1. PbSnGe₂F₈ (P1, No. 1): rVV10 (remark: doubtful: the cell and its end members may not have kept one structure) mixing enthalpy with respect to P21 SnGeF₄ and P21 PbGeF₄ 1.368 meV per atom